Computed values

With r²SCAN, we obtain for ordered Cr-for-Ru substitution (1 per 16 Ru sites) in Ru [P6_3/mmc, no. 194] (electrically neutral P-6m2 cell of Ru15Cr, tensile test along [0001], fully relaxed apart from the imposed strain) a true stress at 15% tensile strain of 35.7 GPa.